Calculated properties

At the PBEsol level, a single Ir adatom on 1 ML pseudomorphic Ir/Cu(111) (remark: not checked against measurements; the adatom is partly embedded, or the surface buckles under it; the added element's arrangement is assumed) shows a lowest hopping diffusion barrier of 0.529 eV and an exchange diffusion barrier with a surface atom of 0.882 eV.